Task: estimate the PBEsol ΔSCF on r2SCAN+rVV10 geometries result for a surface Mo atom (bonded to 10 Mo, and to Ti and I of the adsorbate; level with the adsorbate-free surface's top heavy atom; one of 2 alike) beside intact adsorbed TiI4 on bare Mo(110) (coverage 0.89 per nm²) (remark: its lab check passed, but had no case like this; partly dissociated, with a bond stretched by over 18%; at best metastable, as a reacted form is lower).
Answer: BE(Mo 3d5/2) relative to the Fermi edge with single-line experimental calibration 227.50 eV and Mo 3d5/2 chemical shift referenced to the substrate's own Mo 3d5/2 line -0.39 eV

Task: estimate the BEEF-vdW on rev-vdW-DF2 geometries result for an ordered monolayer of the carboxylic acid C13H26O2 (R-COOH → RCOO* + ½ H2, R = dodecyl) on bare WC(0001), ending in W (remark: this kind of calculation missed its lab check; at one density or more, a carboxylate has bent over, and binds through its carbon too).
Answer: molecular areal density of lowest energy per molecule (candidates 3.9, 4.55 and 5.47) 3.90 molecules/nm²